First-principles data

At the DFT (PBEsol) level, VCuCl2F (P2/m) shows a mean distance from the Cl site to its 4 nearest neighbours of 2.417 Å.